Computed values

4H-SiC, Fe(Si), 4H polytype, charge 0, spin 2, on the hexagonal site of Si, about Cs symmetry, nucleus: C with 3 Si at 1.86 Å and 1 Fe at 1.98 Å, 1.98 Å from the atom with the most spin by DD-PBE0 on HSE06 geometries -> ¹³C isotropic hyperfine parameter a_iso 7.21 MHz, ¹³C anisotropic hyperfine parameter b (A∥ = a + 2b) 3.84 MHz, Voronoi spin population of the atom 0.165 electrons